Calculated properties

Calculations on KYZnSe3 (#63) with r2SCAN+rVV10 yield a formation energy relative to the convex hull of 19 meV per atom, a crystal binding energy relative to isolated atoms of 4.14 eV per atom and a ρ of 4.45 g cm⁻³.
Calculations on Ba3CuFe2O9 (#12) with r2SCAN+U yield a worst-axis ρ0λ of 76.9 ×10⁻¹⁶ Ω m² and a spin polarisation of the current of 53 %.
With r2SCAN+U, we obtain for Zn2CoPoO6 (#15) a Zn-site Vzz of -2.40 ×10²¹ V/m², a quadrupole asymmetry parameter for zinc of 0.64, an absolute value of eQV_zz/h at the zinc nucleus of 7.07 MHz, a highest ν_NQR(Zn) of 1.98 MHz, a Co-site Vzz of 9.60 ×10²¹ V/m² and a quadrupole asymmetry parameter for cobalt of 0.84.
Calculations on CsPbCdCl5 (C2/c) with r2SCAN+rVV10 yield a formation energy relative to the convex hull of 95 meV per atom, a crystal binding energy relative to isolated atoms of 3.09 eV per atom, a ρ of 3.81 g cm⁻³ and a formation enthalpy with spin-orbit coupling of -1.579 eV per atom.
Calculations on BiCo2F9 (#5) with r2SCAN+U yield a ΔHf of -2.25 eV per atom.
Calculations on Cs2Ni2PuS4 (C2/m) with r2SCAN yield a ΔHf of -1.28 eV per atom.
Calculations on CaMg5Pt2 (Immm) with r2SCAN yield a spectral extent of optical hyperbolicity of 0.00 eV and an avg. Im ε_inter for λ from 800 to 2500 nm of 35.
With HSE06 with spin–orbit coupling, we obtain for BaGa2As2 (#14) a hole effective mass along the heaviest direction of 1.0 m₀, a hole DOS effective mass of 1.5 m₀ and an effective density of states for holes at T = 300 K of 4.8e+19 cm^-3.
With r2SCAN, we obtain for Mn3Pd12Bi (#123) a magnitude of the spin contribution to the manganese magnetic moment in the presence of SOC of 4.19 μB and a total spin magnetic moment with spin-orbit coupling of 14.73 μB per formula unit.
With r2SCAN, we obtain for DyPdBi (F-43m) an average Dy Bader charge of 1.62 e, an average Pd Bader charge of -1.05 e and an average Bi Bader charge of -0.57 e.
Calculations on Li4DySc3Se8 (#166) with r2SCAN yield a volume of 21.3 A^3/atom.
Calculations on LiEuGaF6 (#163) with r2SCAN shifted to the HSE06 gap yield an index of refraction at 589 nm for light polarized perpendicular to the c-axis of 1.48 and a refractive index along the c axis at 589 nm of 1.49.
Calculations on Mg2NbIr5B2 (#127) with r2SCAN yield a density of states at the Fermi level of 0.28 per eV per atom.
With r2SCAN, we obtain for MgRuSb (#62) a Fermi-level density of states g(EF) in the presence of SOC of 0.50 per eV per atom.
With r2SCAN, we obtain for Sc6Sb2P (P-62m) a position of the reflectivity dip of 500 nm and a R at the reflectance dip of 34 %.
Calculations on YRhPtZn (#216) with r2SCAN yield a ΔHf of -0.78 eV per atom.